DFT results

compound & symmetry & system & method & remark & result \\
\hline
interstitial H in non-crystalline In-Zn oxide of metal ratio In:Zn = 1:3 & - & q = -1, O–H group with O–Zn = 1.93, 2.06 Å, O–In = 2.34 Å, H···O = 1.85 Å to the next O & r2SCAN meta-GGA & a learned potential made the glass; this method's wavenumbers just missed their lab check & harmonic O–H stretch wavenumber 3333 1/cm; O-H bond length 0.983 Å; Bader charge of H 0.58 e \\
half-Heusler HfRuSb & - & DFT-r2SCAN optimised crystal structure & HSE06 hybrid DFT & - & ρ₀λ product (constant mean free path approximation) 10.7 ×10⁻¹⁶ Ω m² \\
the reaction RuO(OH)* + H* → RuO* + H2O* on Ru(10-11) & - & - & r2SCAN+rVV10//rev-vdW-DF2 & this method puts whole depositions too far uphill & ΔE of reaction with adsorbates at infinite separation 1.04 eV \\
H-terminated GaN(0001) & - & reaction InCH3(g) + H* → InH(CH3)* (insertion in a surface bond) at a surface Ga atom, 0.75 ML H coverage, 1.05 nm² surface cell & RPBE//r2SCAN+rVV10 & not checked against measurements & adsorption energy before reaction, E(adsorbed) − E(separated) -1.39 eV \\
amorphous phase of HfSiO$_4$ & - & reaction Hf-O + HCl → Hf-Cl + H-O of one molecule with one Hf-O bond, one representative scissile bond (2.11 Å), attacked Hf centre bound to 6 O, leaving-group O bound to 1 Si and 2 Hf at 92° and 135° to the scissile bond & r2SCAN on r2SCAN+rVV10 geometries & not checked against measurements; a learned potential made the glass; the search is unsure in glasses with a metal & initial-state energy (molecule next to the bond) referenced to the free gas and the bare glass 1.32 eV \\
H2O adsorbed on TiN(111), with a full layer of O in the places of the next N & - & coverage 1.08 per nm², intact & rev-vdW-DF2 & not checked against measurements; an idealized termination & adsorption energy, negative when adsorption is favourable -0.18 eV \\
Mg at the bcc Mo Σ3(110) twist grain boundary & - & solute concentration at the boundary of 1 atom/0.84 nm² & GGA-PBEsol & the same calculation in r2SCAN missed its lab check & ΔE$_{seg}$ for the most stable segregation site, bulk Mo substitutional reference (negative = attractive) 0.07 eV \\
quartz (O$_2$Si) & P3$_2$21 & Pt on the Si site, charge 0, spin 1, about C2 symmetry, nucleus: Pt with 4 O at 1.87 to 1.89 Å, part of the defect and with the most spin & DD-PBE0 on HSE06 geometries & transition-metal guests' couplings missed their lab check; much of the isotropic part may be the PAW potential's error; the orbital term is left out, and may be large & isotropic hyperfine interaction a$_{iso}$ with platinum-195 -765 MHz \\
amorphous In-Ga-Zn oxide (In:Ga:Zn = 4:1:1) & - & O atom (bonded to 4 In; 2.69 Å from the defect) at an O vacancy (charge +2; the missing O was bonded to 4 In; nearest metals In at 2.3 Å, In at 2.3 Å, In at 2.5 Å, In at 2.6 Å and Ga at 3.7 Å) & LAK on r2SCAN geometries & such values missed their lab check; a learned potential made the glass & oxygen-17 quadrupolar coupling C_Q 3.85 MHz \\
gas-phase reaction Al(N(CH3)2)(C2H5)2 → AlH(C2H5)2 + CH3NCH2 & - & - & transition-state theory on ωB97M(2)//PBE0-D3(BJ) with Lindemann falloff & the same calculation in ωB97M-V missed its lab check on main-group rates; the saddle lies below the separated products & log10 of the first-order rate constant in s⁻¹ at 300 °C under 100 Pa of N$_2$ -2.3 \\
amorphous Si3N4 with 4.3 NH2 and 4.3 NH per nm² & - & tricarbonyl(trimethylenemethane)ruthenium adsorbed on a full inhibitor layer of benzenethiol (bound by PhSH + NH2* → C6H5S* + NH3; 3.4 per nm²), 1.16 nm² cell, gas at 10 Pa & transition-state theory on HSE06-D3(BJ)//r2SCAN+rVV10 & not checked against measurements; one patch of a glass that a learned potential made; the slab has a lower form; with estimated vibrations & base-10 logarithm of the equilibrium fractional coverage of the intact adsorbate at 250 °C, without reactions -9.5 \\
reaction Mo((CH3)3CNH)(NH2)* → Mo((CH3)3CNH)(NH)* + H* on Mo/N-terminated β-Mo2N(001) & - & - & harmonic transition-state theory on r2SCAN+rVV10//rev-vdW-DF2 & the same calculation in rev-vdW-DF2 missed its lab check on barriers; the program warned about an electronic state & log10 of the forward rate constant in s⁻¹ at 200 °C 2.0; log10 of the forward rate constant in s⁻¹ at 300 °C 4.0; log10 of the forward rate constant in s⁻¹ at 400 °C 5.5 \\
CH$_2$CCH/C54-TiSi$_2$(131) (Si/Ti-terminated, axis convention a < b < c) & - & - & rev-vdW-DF2 & - & q$_{ads}$ (Bader) -2.02 e; work function shift on adsorption at 1 adsorbate per 1.11 nm² -0.05 eV; highest-frequency harmonic mode of the adsorbate 3074 1/cm \\
initially bare Cu(110), after adsorbing 1.4 N per nm² & - & 0.72 nm² cell & r2SCAN+rVV10 & this method missed its lab check on level shifts & vacuum level relative to the Fermi level 4.72 eV; ΔWF vs. unmodified surface 0.17 eV \\
reaction H$_2$O$_2$ + SiH$_2$(OH)(SiH$_3$) → H$_2$O + SiH$_2$(OH)(OSiH$_3$) in aqueous solution & - & 1 M undissociated species in pure water, implicit solvent only & ωB97M-V/SMD//B3LYP-D4 & checked against only a few measurements & Δ$_r$G(25 °C) -537.0 kJ mol⁻¹; electronic reaction energy ΔE -553.7 kJ mol⁻¹ \\
OH⁻ attack on Si(OH)$_2$F-F in water leading to Si–F cleavage & - & 3 additional explicit water molecules, 1 M etchant, associative mechanism & PBE0-D3(BJ)/SMD//B3LYP-D4 & this method missed its lab check; the change with temperature is unreliable & log₁₀(k$_{TST}$/s⁻¹) per bond (80 °C, [etchant] = 1 M) 4.3 \\